Computed values

Calculations on ScO2 (P4_2/mnm) with DFT-PBE yield a ρ of 3.28 g/cc, a decomposition energy (negative if stable) of 417 meV per atom, an atomization energy per atom of 5.99 eV/atom and a D(EF) of 0.63 per eV per atom.
Calculations on Rb2MnCl4 (I4/mmm) with r2SCAN+U yield a ρ of 2.93 g/cc and a decomposition energy (negative if stable) of -6 meV per atom. Experimentally, it has a density of 2.96 g/cm³ (K2NiF4 type, pycnometry).
With DFT-PBE, we obtain for ScNb2Ga2 (P4/nmm) a ρ of 6.69 g/cc, a decomposition energy (negative if stable) of 71 meV per atom, an atomization energy per atom of 5.03 eV/atom and a D(EF) of 0.66 per eV per atom.
With r2SCAN+rVV10, we obtain for AgScVSe4 (Imma) a ρ of 5.38 g/cc, a decomposition energy (negative if stable) of 65 meV per atom, an atomization energy per atom of 4.34 eV/atom and a D(EF) of 0.38 per eV per atom.
With DFT-PBE, we obtain for Ga2AlS3Cl3 (P1) a ρ of 2.36 g/cc, a decomposition energy (negative if stable) of 22 meV per atom and an atomization energy per atom of 3.50 eV/atom.
With r2SCAN+U, we obtain for Mn2FeSiO5 (P-1) a ρ of 4.58 g/cc.
With DFT-r2SCAN, we obtain for ScAg2Si2 (I4/mmm) (no spin) a ρ of 6.04 g/cc, an atomization energy per atom of 4.07 eV/atom and a D(EF) of 0.24 per eV per atom.
Calculations on ZnIn2S4 (Pbam) with DFT-PBE yield a ρ of 4.40 g/cc, a decomposition energy (negative if stable) of 134 meV per atom and an atomization energy per atom of 3.07 eV/atom. Experimentally, ZnIn2S4 (layered hexagonal) has a density of 4.38 g/cm³.